Simulation summary

| Formula | Case | Method | Remark | Result |
|---|---|---|---|---|
| gas-phase reaction MoF2(OH)3 → MoF(OH)3 + F | - | CCSD(T)//PBE0-D3(BJ) | - | bond dissociation enthalpy at 298 K 432.6 kJ mol⁻¹ |
| gas-phase reaction HfCl3(NH2) → HfCl3 + NH2 | - | CCSD(T)//PBE0-D3(BJ) | not checked against measurements | bond dissociation enthalpy at 298 K 446.1 kJ mol⁻¹ |
| gas-phase reaction GeMe3F → GeMe2F + Me | - | ωB97M(2)//PBE0-D3(BJ) | - | bond dissociation enthalpy at 298 K 348.0 kJ mol⁻¹ |
| gas-phase reaction Te(OiPr)2 → Te(OiPr) + OiPr | - | PBE0-D3(BJ) | not checked against measurements | bond dissociation enthalpy at 298 K 230.4 kJ mol⁻¹; entropy of reaction, ΔS_rxn (T = 298 K, P = 1 bar) 198 J/(mol K) |
| gas-phase reaction GeEtCl3 → GeEtCl2 + Cl | - | ωB97M-V//PBE0-D3(BJ) | - | bond dissociation enthalpy at 298 K 390.1 kJ mol⁻¹; reaction free energy at 298 K and 1 bar 348 kJ mol⁻¹; reaction free energy at 500 K and 1 bar 320 kJ mol⁻¹; reaction free energy at 700 K and 1 bar 291 kJ mol⁻¹ |
| gas-phase reaction Zr(NCO)4 → Zr(NCO)3 + NCO | - | ωB97M(2)//PBE0-D3(BJ) | not checked against measurements | bond dissociation enthalpy at 298 K 500.2 kJ mol⁻¹ |
| gas-phase reaction TiBr4 → TiBr3 + Br | - | PBE0-D3(BJ) | - | bond dissociation enthalpy at 298 K 302.8 kJ mol⁻¹; entropy of reaction, ΔS_rxn (T = 298 K, P = 1 bar) 150 J/(mol K) |
| gas-phase reaction Hf(CH2Ph)Cl3 → HfCl3 + CH2Ph | - | r²SCAN-D4//PBE0-D3(BJ) | not checked against measurements | bond dissociation enthalpy at 298 K 261.0 kJ mol⁻¹ |
| the gas-phase reaction NiCl2(tmeda) → NiCl(tmeda) + Cl | tmeda: tetramethylethylenediamine | CCSD(T)//PBE0-D3(BJ) | - | bond dissociation enthalpy at 298 K 342.7 kJ mol⁻¹ |
| gas-phase reaction TaCl4(OAc) → TaCl4 + OAc | - | PBE0-D3(BJ) | not checked against measurements | bond dissociation enthalpy at 298 K 393.9 kJ mol⁻¹; entropy of reaction, ΔS_rxn (T = 298 K, P = 1 bar) 198 J/(mol K) |
| the gas-phase reaction RhI2 → RhI + I | - | CCSD(T)//PBE0-D3(BJ) | not checked against measurements; a ground state's spin is unsure; spin-orbit coupling is treated only roughly; a large T1 diagnostic; the program warned about an electronic state | bond dissociation enthalpy at 298 K 181.3 kJ mol⁻¹ |
| gas-phase reaction As(SMe)3 → As(SMe)2 + SMe | - | CCSD(T)//PBE0-D3(BJ) | not checked against measurements | bond dissociation enthalpy at 298 K 236.5 kJ mol⁻¹ |
| the gas-phase reaction Co(MeCp)(C4H6) → Co(C4H6) + MeCp | C4H6: butadiene | CCSD(T)//PBE0-D3(BJ) | not checked against measurements; a ground state's spin is unsure; a large T1 diagnostic | bond dissociation enthalpy at 298 K 473.8 kJ mol⁻¹ |
| gas-phase reaction Hf(NMe2)3(OiPr) → Hf(NMe2)3 + OiPr | - | ωB97M(2)//PBE0-D3(BJ) | not checked against measurements | bond dissociation enthalpy at 298 K 518.7 kJ mol⁻¹ |
| gas-phase reaction SiF3(NEtMe) → SiF2(NEtMe) + F | - | ωB97M-V//PBE0-D3(BJ) | - | bond dissociation enthalpy at 298 K 679.7 kJ mol⁻¹; reaction free energy at 298 K and 1 bar 636 kJ mol⁻¹; reaction free energy at 500 K and 1 bar 606 kJ mol⁻¹; reaction free energy at 700 K and 1 bar 576 kJ mol⁻¹ |
| gas-phase reaction In(NH2)3 → In(NH2)2 + NH2 | - | PBE0-D3(BJ) | not checked against measurements | bond dissociation enthalpy at 298 K 285.6 kJ mol⁻¹; entropy of reaction, ΔS_rxn (T = 298 K, P = 1 bar) 164 J/(mol K) |